- Si3N (#182): r2SCAN+SOC E_f 0.90 eV per atom